Within rev-vdW-DF2, the band of the bend of OH bonded to Hf and Ta (mixed with the Ta-O stretch of OH bonded to Ta; bend of OH bonded to Ta; the higher in wavenumber of 2 such; 2 modes per cell) at the reacting site after the step Ta-O-H* + HfCl4 → Ta-O-HfCl3* + HCl (earlier: TaCl5 binds at O-H and loses Cl as HCl, then H2O replaces the grafted group's Cl with OH, releasing HCl (four times)) on (101) surface of α-cristobalite SiO2 with 4.9 Q³ silanols/nm² (supercell cross-section 1.6 nm²) (remark: not checked against measurements; the product may have lower forms) is found to have an infrared intensity (per cell, field normal to the surface) of 28 km/mol.
The band of the C-C stretch of CH3 bonded to C (2 modes per cell) at the reacting site after the step ZnEt2 → ZnEt* + Et* on clean Ir(111) surface (supercell cross-section 1.0 nm²) was studied in r2SCAN+rVV10 (remark: not checked against measurements; noisy force constants; the product may have lower forms), where its infrared intensity (per cell, field normal to the surface) equals 6.0 km/mol.
The band of the umbrella of CH3 bonded to Al (one mode per cell) at the reacting site before the step Cl* + AlMe2* → AlMe2Cl (earlier: AlMe2Cl monomer dissociates at its bond to Cl) on clean Rh(111) surface (supercell cross-section 1.0 nm²) was studied in GGA-PBEsol (remark: not checked against measurements), where its infrared intensity (per cell, field normal to the surface) equals 5.1 km/mol.
Within GGA-PBEsol, the band of the rock of CH3 bonded to N (mixed with the antisymmetric N-C stretch of CH3 bonded to N; the 4th highest in wavenumber of 4 such; one mode per cell) at the reacting site before the step NMe2* + H* → HNMe2 (earlier: HNMe2 dissociates at a bond to H) on clean Mo(110) surface (supercell cross-section 1.1 nm²) (remark: not checked against measurements) is found to have an infrared intensity (per cell, field normal to the surface) of 0.0 km/mol.
Within r2SCAN+rVV10, the band of the Ga-O stretch of OH bonded to Ga and W (mixed with the antisymmetric W-F stretch of F bonded to W; Ga-F stretch of F bonded to Ga and W; one mode per cell) at the reacting site before the step O-H* + O-WF5* → (O)2WF4* + HF (earlier: WF6 binds at O-H and loses F as HF) on amorphous InGaZnO4 with 6.9 OH per nm² (1.2 nm² cell) (remark: not checked against measurements; one small patch, and a learned potential made the glass) is found to have an infrared intensity (per cell, field normal to the surface) of 2.1 km/mol.
Within r2SCAN+rVV10, the band of the bend of OH bonded to two Hf (the lower in wavenumber of 2 such; one mode per cell) at the reacting site before the step N-H* + SiMe3(NMe2) → N-SiMe3* + HNMe2 on aminated monoclinic HfO2(001), with 3.8 bridging NH2 and 3.8 bridging OH per nm² (1.1 nm² cell) (remark: not checked against measurements) is found to have an infrared intensity (per cell, field normal to the surface) of 13 km/mol.
Within rev-vdW-DF2, the band of the antisymmetric deformation of CH3 bonded to C (2 modes per cell) at the reacting site before the step Et* → CH2=CH2* + H* (earlier: Et is adsorbed alone) on clean Ru(0001) surface (supercell cross-section 1.0 nm²) (remark: not checked against measurements) is found to have an infrared intensity (per cell, field normal to the surface) of 1.6 km/mol.
The band of the wag of NH2 bonded to Ga (2 modes per cell) at the reacting site before the step N-H* + SiMe3(NMe2) → N-SiMe3* + HNMe2 on NH2/H-terminated GaN(10-10) (one NH2 on each surface Ga, one H on each surface N) (supercell cross-section 1.0 nm²) was studied in GGA-PBEsol (remark: not checked against measurements), where its infrared intensity (per cell, field normal to the surface) equals 10 km/mol.
The band of the rock of CH3 bonded to N (mixed with the antisymmetric N-C stretch of CH3 bonded to N; the 3rd highest in wavenumber of 3 such; 6 modes per cell) at the reacting site after the step O-H* + Hf(NMe2)4 → O-Hf(NMe2)3* + HNMe2 on OH/H-terminated AlN(10-10) (one OH on each surface Al, one H on each surface N) (supercell cross-section 0.9 nm²) was studied in r2SCAN+rVV10 (remark: not checked against measurements; noisy force constants; the product may have lower forms), where its infrared intensity (per cell, field normal to the surface) equals 2.4 km/mol.
Within r2SCAN+rVV10, the band of the O-H stretch of OH bonded to Ge (4 modes per cell) at the reacting site before the step O-H* + HfCl4 → O-HfCl3* + HCl on Ge(100)-2×1 saturated with one OH and one H per dimer (OH groups aligned on one side of the row) (supercell cross-section 1.3 nm²) (remark: not checked against measurements) is found to have an infrared intensity (per cell, field normal to the surface) of 66 km/mol.
The band of the C-C stretch of CH bonded to two C (mixed with the bend of CH bonded to two C; the highest in wavenumber of 4 such; 2 modes per cell) at the reacting site after the step Si-H* + SiPh(OMe)3 → Si-SiPh(OMe)2* + MeOH on Si(100)-(2×1), with one H on each dimer atom (1.2 nm² cell) was studied in rev-vdW-DF2 (remark: not checked against measurements; the product may have lower forms), where its infrared intensity (per cell, field normal to the surface) equals 0.2 km/mol.
Within GGA-PBEsol, the band of the rock of NH2 bonded to Si (mixed with the motion of the slab's own bonds; the higher in wavenumber of 2 such; one mode per cell) at the reacting site before the step N-H* + HfCl4 → N-HfCl3* + HCl on amorphous Si3N4 slab bearing 4.3 NH2 and 4.3 NH per square nanometer of surface (supercell cross-section 1.2 nm²) (remark: not checked against measurements; one small patch, and a learned potential made the glass) is found to have an infrared intensity (per cell, field normal to the surface) of 18 km/mol.
Within GGA-PBEsol, the band of the bend of OH bonded to two Al (mixed with the rock of CH3 bonded to Si; the 3rd highest in wavenumber of 3 such; 3 modes per cell) at the reacting site before the step O-SiMe3* + AlMe3 → O-AlMe2* + SiMe4 (earlier: SiMe3(NMe2) binds at O-H and loses NMe2 as HNMe2) on hydroxylated α-Al2O3(0001) surface with 15.3 bridging OH groups per nm² (supercell cross-section 1.4 nm²) (remark: not checked against measurements; rough, from few k-points) is found to have an infrared intensity (per cell, summed over both in-plane directions) of 500 km/mol.
Within GGA-PBEsol, the band of the O-H stretch of OH bonded to Ga (2 modes per cell) at the reacting site after the step O-H* + MoO2Cl2 → O-MoO2Cl* + HCl on OH/H-terminated GaAs(110) (one OH on each surface Ga, one H on each surface As) (supercell cross-section 1.4 nm²) (remark: not checked against measurements; the product may have lower forms; rough, from few k-points) is found to have an infrared intensity (per cell, summed over both in-plane directions) of 16 km/mol.
Within rev-vdW-DF2, the band of the antisymmetric Ti-O stretch of O bonded to Mo and three Ti (one mode per cell) at the reacting site after the step O-H* + MoO2Cl2 → O-MoO2Cl* + HCl on TiN(111) with a full layer of O on the sites of the next N layer and H on one O in three (supercell cross-section 0.9 nm²) (remark: not checked against measurements; an idealized termination; the product may have lower forms) is found to have an infrared intensity (per cell, field normal to the surface) of 1.1 km/mol.
Within r2SCAN+rVV10, the band of the O-H stretch of weakly hydrogen-bonded OH bonded to three La (the lower in wavenumber of 2 such; one mode per cell) at the reacting site before the step O-H* + O-HfCl3* → (O)2HfCl2* + HCl (earlier: HfCl4 binds at O-H and loses Cl as HCl) on hydroxylated hexagonal La2O3(0001), with 10.0 OH per nm² (1.2 nm² cell) (remark: not checked against measurements; one of several forms of this termination) is found to have an infrared intensity (per cell, field normal to the surface) of 25 km/mol.
Within rev-vdW-DF2, the band of the bend of OH bonded to two Zr (the 2nd highest in wavenumber of 3 such; 3 modes per cell) at the reacting site before the step O-H* + MoO2Cl2 → O-MoO2Cl* + HCl on (001) facet of monoclinic ZrO2 hydroxylated to 7.5 bridging OH sites per nm² (supercell cross-section 1.1 nm²) (remark: not checked against measurements) is found to have an infrared intensity (per cell, field normal to the surface) of 40 km/mol.